AlN, C–B defect pair (C(N)–B(Al)), charge +2, spin 1/2, about Cs symmetry, nucleus: N with 1 B at 1.51 Å and 3 Al at 1.92 to 2.00 Å, 2.57 Å from the atom with the most spin, mean of 2 alike by HSE06 hybrid DFT -> isotropic ¹⁴N hfcc 5.57 MHz, nitrogen-14 anisotropic hyperfine parameter (A∥ − a)/2 1.43 MHz, spin density integrated over the atom's Voronoi cell 0.025 electrons, local s-channel spin population (PAW-sphere projection) 0.002 electrons, l = 1 component of the spin population in the atom's PAW sphere 0.017 electrons
BN (F-43m), Cu on B's site, charge 0, spin 1, about C2v symmetry, nucleus: N with 4 B at 1.55 to 1.57 Å, 3.98 Å from the atom with the most spin, mean of 2 alike by PBEsol on HSE06 geometries -> isotropic ¹⁴N hfcc 2.26 MHz, nitrogen-14 anisotropic hyperfine parameter (A∥ − a)/2 0.96 MHz, ¹⁴N nuclear quadrupole coupling constant -0.11 MHz, spin density integrated over the atom's Voronoi cell 0.030 electrons
GaN, Ge–Ca defect pair (Ge(Ga)–Ca(Ga)), charge +1, spin 1/2, about C1 symmetry, nucleus: N with 4 Ga at 1.92 to 1.96 Å, 2.88 Å from the atom with the most spin by HSE06 hybrid DFT -> isotropic ¹⁴N hfcc 4.12 MHz, nitrogen-14 anisotropic hyperfine parameter (A∥ − a)/2 3.41 MHz, ¹⁴N nuclear quadrupole coupling constant 0.28 MHz, ηQ 0.42, spin density integrated over the atom's Voronoi cell 0.060 electrons, local s-channel spin population (PAW-sphere projection) 0.002 electrons
beta-Si₃N₄ (P6₃/m), Si–Si defect pair (Si(N)–Si(N)), charge +1, spin 1/2, on the N site with 3 Si at a mean 1.73 Å and the N site with 3 Si at a mean 1.73 Å, about C3 symmetry, nucleus: N with 3 Si at 1.72 Å, 6.01 Å from the atom with the most spin by HSE06 hybrid DFT (remark: this charge is never the stable one) -> isotropic ¹⁴N hfcc 0.91 MHz, nitrogen-14 anisotropic hyperfine parameter (A∥ − a)/2 0.18 MHz, ¹⁴N nuclear quadrupole coupling constant -1.92 MHz, ηQ 0.00, spin density integrated over the atom's Voronoi cell 0.003 electrons, l = 1 component of the spin population in the atom's PAW sphere 0.002 electrons